Simulation summary

According to LDA, rhombohedral Ni₃Ba (No. 166) (+1% uniaxial deformation along [0001]) has a density of states within about 0.2 eV of the Fermi level of 0.868 states/eV per atom, a mean Fermi velocity of 2.870 10⁵ m/s, an energy relative to the unstrained cell of 0.585 meV/atom and a uniaxial stress, positive in tension of 1.311 GPa. According to HSE06, tetragonal LiPt₄Cd₃ (No. 139) (in the Cd₃Pt₄In lattice) has a density of states within about 0.2 eV of the Fermi level of 0.256 states/eV per atom.